DFT results

| Crystal | Space group | System | Functional | Defect formation energy at the valence band maximum (q = +1) [eV] | Defect formation energy at the valence band maximum (q = 0) [eV] |
|---|---|---|---|---|---|
| KLaTe₂ | R3̄m, no. 166 | I_Te, at the defect's most favorable μ limit | r²SCAN+rVV10 with HSE06 band edges | -1.28 | 0.86 |